| crystal | system | theory | remark | result |
|---|---|---|---|---|
| single-silanol-terminated (101) surface of α-cristobalite SiO2 with a hydroxyl density of 4.9 nm⁻² | etch step (*NH)SiF(CH3)2 + HCl(g) → *NH2 + SiClF(CH3)2(g) (HCl breaking the last Si-N back bond), supercell cross-section 1.63 nm² | r²SCAN+rVV10 | not checked against measurements | ΔE_rxn with reactants and products at infinite separation -0.09 eV; ΔE_rxn from isolated reactants to adsorbed products (before desorption) -0.58 eV; desorption energy E_des of the volatile product 0.49 eV |
| the reaction H2O2* → OOH* + H* on Mo(110) precovered with 10.7 O per nm² | 1.12 nm² cell | optB88-vdW//rev-vdW-DF2 | not checked against measurements; an adsorbed state may be short-lived; the layer rearranges into a lower form than its reference; a bond is so stretched that an adsorbate may be little more than its pieces; a pose with a barely broken bond is lower; includes a transfer of charge that depends on the cell, and is probably overstated; the layer has a lower arrangement that the search missed | ΔE_rxn (species adsorbed separately) -1.11 eV |
| the reaction SiFI* → SiI* + F* on Mo/Si-terminated tetragonal MoSi2(110) | - | rev-vdW-DF2 | not checked against measurements | ΔE_rxn (species adsorbed separately) 0.23 eV |
| formation of one Al adatom and one surface-bound acac ligand from Al(acac) adsorbed on Pt(111) | acac: acetylacetonate | RPBE//rev-vdW-DF2 | this method puts whole depositions too far uphill | ΔE_rxn (species adsorbed separately) 3.01 eV |